First-principles data

At the r2SCAN shifted to the HSE06 gap level, K2YbP4O12 in #82 shows a refractive index in the long-wavelength limit of 1.58, an ε_∞ of 2.51, a 589 nm refractive index of 1.62, an optical anisotropy Δn in the long-wavelength limit of 0.017, a birefringence Δn at 589 nm of 0.028 and a direct absorption onset at α = 1 μm⁻¹ of 2.46 eV.

According to r2SCAN+rVV10 shifted to the HSE06 gap, AgInGeSe4 in #82 has a refractive index in the long-wavelength limit of 2.65, an ε_∞ of 7.01, a 589 nm refractive index of 3.04, an optical anisotropy Δn in the long-wavelength limit of 0.058, a birefringence Δn at 589 nm of 0.114 and a direct absorption onset at α = 1 μm⁻¹ of 2.04 eV.

According to r2SCAN shifted to the HSE06 gap, alpha-Sr2P2O7 has a refractive index in the long-wavelength limit of 1.60, an ε_∞ of 2.56, a 589 nm refractive index of 1.61, an optical anisotropy Δn in the long-wavelength limit of 0.002, a birefringence Δn at 589 nm of 0.002 and an Abbe value of 80.

At the r2SCAN+rVV10 shifted to the HSE06 gap level, Cs2TlSb in P21/m shows a refractive index in the long-wavelength limit of 2.90, an ε_∞ of 8.39, a 589 nm refractive index of 3.11, an optical anisotropy Δn in the long-wavelength limit of 1.008, a birefringence Δn at 589 nm of 1.214 and a direct absorption onset at α = 1 μm⁻¹ of 0.89 eV.